Computed values

Calculations on Pb_{Na} in ordered Cs1.5Na1.5As [R-3m, rhombohedral] (sublattice concentration 1/12) with r²SCAN (remark: doubtful: the cell's symmetry or starting geometry may have kept it from a lower structure) yield a M_tot per cell of 3 μB and a largest single-site spin moment (m_max) of 0.460 μB.
With MS-PBEl, we obtain for Sb substituting for Mg (site 1 of 2) in Mg2PbMnO6 [R3] (1 in 8) (remark: doubtful: it includes the strain energy of another functional's geometry) an energy of substitution of 2.34 eV.
With HSE06, we obtain for the (10-10) surface of YSeF [P63/mmc, hexagonal] (d_slab = 3.5 Å) a theoretical bandgap energy of 3.03 eV.
Calculations on RuIrS4 [P21/c, monoclinic] with TASK yield a density of states within about 0.4 eV of the Fermi energy of 0.462 states/eV per atom.
Calculations on Pd substituting for Au (site 3 of 3) in Sr2Au4Ga3Al [C222] (1 in 12) with PBEsol yield a density of states within about 0.4 eV of the Fermi energy of 0.456 states/eV per atom.
With optB88-vdW, we obtain for HfZrCu3 [Cmcm] a density of states within about 0.2 eV of the Fermi energy of 0.693 states/eV per atom.
Calculations on a nanosheet of Nb4GeSe8 [C2/m, monoclinic] (2-layer) with HSE06 yield a work function of 5.72 eV.
Calculations on Sc_{Ca} in CaCdPH [P63mc, hexagonal] (sublattice concentration 1/8) with r²SCAN yield a theoretical largest gap near EF of 1.226 eV and a theoretical E_LUMO − E_HOMO of 0.000 eV.
Calculations on the (110) surface of Ti2MoSb [P4/mmm, tetragonal] (d_slab = 4.8 Å) with PBEsol yield a γ_surf of 1.35 J/m2.
With GW (G0W0@r2SCAN), we obtain for neutral Sn_{Ge} (next to 4 Si) in SnSi5Ge6 [P2, monoclinic] (24-atom supercell) a theoretical largest gap near EF of 0.851 eV and a theoretical E_LUMO − E_HOMO of 0.851 eV.
With PBEsol, we obtain for Sr2NF [Fd-3m] a wavenumber of the lowest-lying optical phonon at the Brillouin zone centre (negative if imaginary) of 97.29 cm-1.
Calculations on a nanosheet of GaAl3N3Sb [P3m1, trigonal] (1-layer slab) with r2SCAN+rVV10 (remark: doubtful: the differences between the cells may be largely numerical noise or rounding) yield a work function of 4.72 eV.